{"formula": "Ca at the coincidence interface of Cu(111) with β-Si3N4(0001)", "case": "most stable site, one solute atom per 0.50 nm², matched at 9:1 surface cells, rotated by 0°, Si3N4 strained by -0.3% and -0.3%", "xc": "r²SCAN", "remark": "an idealized interface, with no sites tried inside the Si3N4", "d_min(Ca-N) at the Ca solute [Å]": 2.31, "d_min(Ca-Cu) at the Ca solute [Å]": 2.65, "d_min(Ca-Si) at the Ca solute [Å]": 2.95, "Bader charge of the Ca solute [e]": 1.38, "Voronoi polyhedral volume of the Ca solute atom [Å³]": 15.1}